DFT results

## PbZnSTe in P4/mmm, #123, at 1.5 GPa
SCAN results
mean density of states in a window of roughly ±0.2 eV centred on EF: 0.302 states/eV per atom
mean Fermi velocity ⟨vF⟩: 5.915 10⁵ m/s

## HfPt2Se6 in P-3m1, #164, +1% uniaxial strain along [1-100]
PBE+D3(BJ) results
mean density of states in a window of roughly ±0.2 eV centred on EF: 0.132 states/eV per atom
strain energy: 0.803 meV atom⁻¹
applied uniaxial stress (σ > 0 for tension): 1.207 GPa

## Ni2Ge3 in P-3m1, #164
DFT-PBEsol results
mean density of states in a window of roughly ±0.2 eV centred on EF: 0.552 states/eV per atom

## Ag in R-3m, #166, at 2 GPa
SCC-DFTB (tight binding) results
mean density of states in a window of roughly ±0.2 eV centred on EF: 0.345 states/eV per atom
mean Fermi velocity ⟨vF⟩: 11.00 10⁵ m/s

## Sn in Imma, -1.5% biaxial strain in the (001) plane
DFT-PBEsol results
mean density of states in a window of roughly ±0.2 eV centred on EF: 0.443 states/eV per atom
mean Fermi velocity ⟨vF⟩: 13.03 10⁵ m/s
average of the two in-plane principal stresses (tension taken as positive): -2.208 GPa

## Hf4ZrN5 in Immm, #71, +1% biaxial strain in the (001) plane
DFT-PBEsol results
mean density of states in a window of roughly ±0.2 eV centred on EF: 0.287 states/eV per atom
strain energy: 3.528 meV atom⁻¹
average of the two in-plane principal stresses (tension taken as positive): 5.157 GPa

## Li2AgSn in F-43m, #216
PBEsol+D3(BJ) results
mean density of states in a window of roughly ±0.2 eV centred on EF: 0.245 states/eV per atom
mean Fermi velocity ⟨vF⟩: 10.61 10⁵ m/s

## MnFe2 in P-3m1, +0.75% biaxial strain in the (0001) plane
DFT (LDA) results
mean density of states in a window of roughly ±0.2 eV centred on EF: 1.439 states/eV per atom
mean Fermi velocity ⟨vF⟩: 2.536 10⁵ m/s
spin polarization near the Fermi level: 43.92 %
maximum local spin moment: 1.988 μB

## Ti2HgC2 in P4mm, #99
DFT (LDA) results
mean density of states in a window of roughly ±0.2 eV centred on EF: 0.301 states/eV per atom

## Ti2Fe4SnC in P4/mmm, #123
revTPSS results
remark: doubtful
mean density of states in a window of roughly ±0.2 eV centred on EF: 0.151 states/eV per atom

## GePb3C3Sn in Pm, #6, -1% biaxial strain in the (100) plane
RPBE results
mean density of states in a window of roughly ±0.2 eV centred on EF: 0.169 states/eV per atom

## Cd3S2Se in P-3m1, #164
DFT-PBEsol results
mean density of states in a window of roughly ±0.2 eV centred on EF: 0.168 states/eV per atom
modulus of rigidity (Hill average): 35.13 GPa
Young's modulus (Voigt–Reuss–Hill average): 91.86 GPa
C11: 123.6 GPa
C12: 56.38 GPa
C13: 58.55 GPa

## Ta2NbRu3 in P4/mmm, #123, +0.75% shear strain between [100] and [001]
DFT-PBEsol results
mean density of states in a window of roughly ±0.2 eV centred on EF: 0.758 states/eV per atom
strain energy: 0.222 meV atom⁻¹
shear component of the stress tensor: 0.599 GPa

## TaNbMo2Se8, atomically thin sheet, -0.75% uniaxial strain in its plane, at right angles to a shortest lattice vector
DFT-r2SCAN results
mean density of states in a window of roughly ±0.2 eV centred on EF: 0.496 states/eV per atom
strain energy: 0.647 meV atom⁻¹
uniaxial stress (tension positive): -0.774 N/m

## CuGaOSe in R3m, at 6 GPa
WC results
mean density of states in a window of roughly ±0.2 eV centred on EF: 0.396 states/eV per atom
mean Fermi velocity ⟨vF⟩: 3.036 10⁵ m/s

## SnPtSe4 in C2/m, #12
DFT (LDA) results
mean density of states in a window of roughly ±0.2 eV centred on EF: 0.151 states/eV per atom